When Sr2CdPBi (space group P4/mmm) is calculated with DFT-HSE06 (remark: doubtful: it includes the strain energy of another functional's geometry), the ΔEf is -0.72 eV/atom.
When CoAg5 (space group P4/mmm) is calculated with MACE-MPA-0 (machine-learned potential), the ΔEf is 0.18 eV/atom.
We ran DFT-PBEsol on V6NO (space group R-3) and found that its ΔEf is -0.91 eV/atom.
When BaNi3 (space group R-3m) is calculated with TM (remark: doubtful: it includes the strain energy of another functional's geometry), the ΔEf is 0.10 eV/atom.
We ran RPA@r²SCAN on SrTiH4 (space group R-3m) (remark: doubtful: it includes the strain energy of another functional's geometry) and found that its ΔEf is -0.33 eV/atom.
When Fe6InGaB (space group P-6) (spins ferromagnetic) is calculated with RPA@PBEsol (remark: doubtful: it includes the strain energy of another functional's geometry), the ΔEf is -0.07 eV/atom.
When Mg2HgS2Te (space group I-4m2) is calculated with DFT-PBEsol, the ΔEf is -0.77 eV/atom.
We ran MACE-MPA-0 (machine-learned potential) on PuAl2 (space group Fd-3m) (remark: not the ground state) and found that its ΔEf is -0.42 eV/atom. In experiments on it, the formation enthalpy is -141.9 kJ/mol.
We ran RPA@r²SCAN on WNbV2C3 (space group R3m) and found that its ΔEf is -0.37 eV/atom.
When Ba2FeNbO6 (space group Fm-3m) is calculated with DFT-PBEsol, the ΔEf is -2.64 eV/atom.
We ran PET-MAD-S 1.6 (machine-learned potential) on In5GaP4Sb2 (space group Pmm2) and found that its ΔEf is -0.29 eV/atom.
When Rb2PbHfSe4 (space group P1) is calculated with AM05 (remark: doubtful: it includes the strain energy of another functional's geometry), the ΔEf is -1.21 eV/atom.
When Fe6CSi2 (space group P-62m) (spins ferromagnetic) is calculated with DFT (LDA) (remark: doubtful: it includes the strain energy of another functional's geometry), the ΔEf is -0.28 eV/atom.
We ran SevenNet-0 (machine-learned potential) on RbNa2Au3BiP (space group R3m) (remark: doubtful: it relaxed to a cell whose proportions differ from the given one's by over 8%) and found that its ΔEf is -0.38 eV/atom.
When Sb4N6S (space group Pnnm) is calculated with DFT-r2SCAN, the ΔEf is 0.86 eV/atom.
We ran r²SCAN+rVV10 on HfTaSe3Te (space group Pm) and found that its ΔEf is -1.05 eV/atom.
When SbAl3N2P2 (space group P3m1) is calculated with MS-B86bl (remark: doubtful: it includes the strain energy of another functional's geometry), the ΔEf is -0.35 eV/atom.
When In4Al3As6Sb (space group R3m) is calculated with DFT-PBEsol, the ΔEf is -0.24 eV/atom.
We ran PET-MAD-S 1.6 (machine-learned potential) on GaB3N2P2 (space group Pm) and found that its ΔEf is -0.30 eV/atom.
We ran SCAN+rVV10 on AuIn2SnBi (space group P3m1) (remark: doubtful: it includes the strain energy of another functional's geometry) and found that its ΔEf is -0.09 eV/atom.
When BaPdBi2 (space group Cmcm) is calculated with optPBE-vdW (remark: doubtful: it includes the strain energy of another functional's geometry), the ΔEf is -0.66 eV/atom.
We ran DFT-r2SCAN on BaSrTiSe4 (space group P21/m) and found that its ΔEf is -1.93 eV/atom.
When C8H2Cl4O4 (space group C2/m) is calculated with vdW-DF2 (remark: doubtful: it includes the strain energy of another functional's geometry), the ΔEf is -0.61 eV/atom.
When Sr3RuFe2S9 (space group P-3m1) is calculated with DFT-r2SCAN (remark: doubtful), the ΔEf is -0.98 eV/atom.